Si dangling bond (backed by three C) with N in place of the Si near the interface of SiO2 on the polar faces of 4H-SiC (model 3), 0.7 Å deep in 4H-SiC, interface 1, Si-face (0001) 4H-SiC/SiO2 | HSE06 (remark: one site in one model; one charge is only metastable; this method missed its lab check) | ε(0/-1) − E_VBM, 4H-SiC 3.22 eV | ε(-1/-2) − E_VBM, 4H-SiC 3.46 eV